First-principles data

formula, space group, system, functional, remark, highest Γ-point phonon frequency [1/cm]
Hg1 Pb1 S1 Se1, P6_3mc, under an applied pressure of 1 GPa, rVV10, without LO-TO splitting, 203